Calculated properties

We ran r²SCAN on GaGe2SbTi2 (Cmcm) and found that its incompressibility is 111 GPa.
When GeMn4Sb (P4mm) is calculated with r²SCAN, the incompressibility is 64 GPa.
When CsGa2Ru4Sb2 (P4/mmm) is calculated with GGA-PBEsol, the incompressibility is 55 GPa.
We ran r²SCAN on H7Si14C14O3 (R-3) and found that its incompressibility is 71 GPa.
We ran r2SCAN+rVV10 on AuO3Sr2 (C2/m) and found that its incompressibility is 94 GPa.
We ran r2SCAN+U+rVV10 on Mo2O8W (C2/m) and found that its incompressibility is 37 GPa.
When Cu3LiMg2 (P63/mmc) is calculated with r²SCAN, the incompressibility is 76 GPa.
When AuGe6LuPt5Ti5 (Cm) is calculated with r²SCAN, the incompressibility is 152 GPa.
When germanium monoarsenide (R-3) is calculated with r²SCAN, the incompressibility is 22 GPa.
When Ti8O15 (C2/m) is calculated with r²SCAN, the incompressibility is 189 GPa.
When ZrPtIn (P-62c) is calculated with r²SCAN, the incompressibility is 152 GPa.
We ran r²SCAN on As16Ca7Mn16Si (Cm) and found that its incompressibility is 56 GPa.